First-principles data

DFT-PBEsol run on layered hexagonal GaN co-doped with 8.33 cat% Be and 8.33 cat% Sn, held flat, stress-free, one quasi-random Ga40Be4Sn4N48 cell (remark: the same calculation in HSE06 missed its lab check) finished: theoretical E_gap (counting any defect levels) = 1.05 eV